orthorhombic GeNiTi [Pnma], under an applied pressure of 6 GPa; GGA-PBEsol; mean atomic volume 13.1 Å³/atom
tetragonal Ge3HfO8 [P-42m]; SevenNet-l3i5 (machine-learned potential); mean atomic volume 10.4 Å³/atom